Simulation summary

orthorhombic zinc germanium dinitride (Pna2_1) ((001)-plane biaxial strain: -1%) was studied in HSE06@PBE, where its theoretical band gap Eg equals 3.1 eV. In experiments on unstrained ZnGeN2 (orthorhombic, Pna21), the band gap is 3.3 eV.